Formula  Symmetry  Case  Method  Result
Ti2TaMo3  Cmm2  -  PBEsol  min. optical phonon freq. at Γ (imag. as negative) 52.33 cm⁻¹; electron-phonon coupling constant λ 0.850; electronic mean free path ℓ at room temperature 3.371 nm
Cd1 Hg4 Se1 Te4  R3m  +4.5% (11-20) biaxial strain  PBEsol  min. optical phonon freq. at Γ (imag. as negative) 18.06 cm⁻¹
LaTiTaO6 (lanthanum titanium tantalum oxide)  P-31c  +1% biaxial (0001) strain at constant perpendicular cell length  PBEsol  min. optical phonon freq. at Γ (imag. as negative) -30.11 cm⁻¹; direction-averaged optical dielectric constant 4.988; directionally averaged long-wavelength refractive index 2.233; birefringence Δn (ne − no) -0.247
GaAl4N5 (gallium aluminum nitride)  R3m  -  PBEsol  min. optical phonon freq. at Γ (imag. as negative) 108.2 cm⁻¹; direction-averaged optical dielectric constant 4.840; directionally averaged lattice thermal conductivity κL at room temperature 126.4 W m-1 K-1; lattice thermal conductivity perpendicular to the c axis at room temperature 160.7 W m-1 K-1; mean phonon thermal conductivity κph at room temperature, excluding phonon-isotope scattering 130.7 W m-1 K-1; directionally averaged long-wavelength refractive index 2.200